Calculated properties

Ag5In3O4 (C2/m) | PBE+D3(BJ) (remark: doubtful: the average over energy may be far from the value at the Fermi level itself, and can even change the other way) | density of states within about 0.4 eV of the Fermi level: 0.202 states/eV per atom
ordered TaW0.5Mo0.5Se4 (P3m1) | LAK | density of states within about 0.4 eV of the Fermi level: 0.320 states/eV per atom
AlMg14Sb (P-6m2), -2.4% (10-10) biaxial strain | DFT-r2SCAN (remark: doubtful) | density of states within about 0.4 eV of the Fermi level: 0.350 states/eV per atom
MoNbS3Se (P3m1), at 1.5 GPa | DFT-r2SCAN | density of states within about 0.4 eV of the Fermi level: 0.347 states/eV per atom
Fe3Pt4Ni5 (Amm2), +1.5% biaxial strain in the (010) plane | DFT-PBEsol (remark: doubtful: the average over energy may be far from the value at the Fermi level itself, and can even change the other way) | density of states within about 0.4 eV of the Fermi level: 0.951 states/eV per atom
Ti4S5Se3 (P3m1), P3m1 order with 25% unlike pairs | rev-vdW-DF2 | density of states within about 0.4 eV of the Fermi level: 0.438 states/eV per atom
Li8WO6 (R-3) | DFT-PBE (remark: doubtful) | density of states within about 0.4 eV of the Fermi level: 0.448 states/eV per atom
AlCMn3 (Pm-3m), in the ferromagnetic phase | TPSS | density of states within about 0.4 eV of the Fermi level: 0.811 states/eV per atom | spin polarisation near the Fermi level: -34.34 % | largest spin moment on one atom: 1.360 μB [experiment: AlCMn3 (perovskite type, Pm-3m): ordered moment = 1.25 μB (for Mn)]
WMo2ReS8 (Pmm2) | DFT-r2SCAN | density of states within about 0.4 eV of the Fermi level: 0.225 states/eV per atom
Ag2Co2MgMn (P21/m), -1.5% strain applied along the [001] axis | DFT-PBEsol | density of states within about 0.4 eV of the Fermi level: 0.952 states/eV per atom | spin polarisation near the Fermi level: -19.36 % | largest spin moment on one atom: 2.749 μB | energy relative to the unstrained cell: 0.698 meV/atom | uniaxial stress, positive in tension: -0.517 GPa
C2SiTi3 MAX phase, +1.6% (0001) biaxial strain | DFT-PBEsol | density of states within about 0.4 eV of the Fermi level: 0.305 states/eV per atom | energy relative to the unstrained cell: 7.451 meV/atom | mean in-plane stress, positive in tension: 6.313 GPa
Al10NbW (P312) | DFT-r2SCAN (remark: doubtful) | density of states within about 0.4 eV of the Fermi level: 0.281 states/eV per atom